First-principles data

LaMnB<sub>4</sub> in Pbam / DFT (r2SCAN) / lanthanum 5d density of states at the Fermi energy per eV per lanthanum atom 0.28 / lanthanum 4f density of states at the Fermi energy per eV per lanthanum atom 0.058 / manganese 3d density of states at the Fermi energy per eV per manganese atom 0.65 / boron 2p density of states at the Fermi energy per eV per boron atom 0.10
Zr<sub>3</sub>NiIrAuZn<sub>3</sub> in P-6 / DFT (r2SCAN) / zirconium 4d density of states at the Fermi energy per eV per zirconium atom 0.80 / nickel 3d density of states at the Fermi energy per eV per nickel atom 0.38 / iridium 5d density of states at the Fermi energy per eV per iridium atom 0.21 / gold 5d density of states at the Fermi energy per eV per gold atom 0.062 / zinc 3d density of states at the Fermi energy per eV per zinc atom 0.008